| compound | symmetry | system | theory | remark | result |
|---|---|---|---|---|---|
| 2H-MoSe2 | P63/mmc | interstitial Cr, in the growth that favours it most, with chemical potentials relative to the elements of -0.43 eV for Cr | r²SCAN+rVV10 with HSE06 band edges | a lower state may be missing; not checked against measurements | defect formation energy ΔH$_{D}$,q (q = +2, E$_{F}$ = E$_{V}$) 1.04 eV; defect formation energy ΔH$_{D}$,q (q = +1, E$_{F}$ = E$_{V}$) 1.22 eV; midgap formation energy 1.91 eV |
| ordered Mg$_{0.125}$Zn$_{0.875}$Se | F$\bar{4}$3m, no. 216 | $\mathrm{Fe_{i}}$ defect, ordered alloy, at the chemical-potential limit that minimizes the defect formation energy, μ_Fe = 0 eV referenced to the element | r²SCAN with HSE06 band edges | a lower state may be missing; not checked against measurements | defect formation energy ΔH$_{D}$,q (q = +2, E$_{F}$ = E$_{V}$) -0.13 eV; defect formation energy ΔH$_{D}$,q (q = +1, E$_{F}$ = E$_{V}$) 0.94 eV; defect formation energy ΔH$_{D}$,q (q = 0, E$_{F}$ = E$_{V}$) 3.38 eV; midgap formation energy 2.19 eV |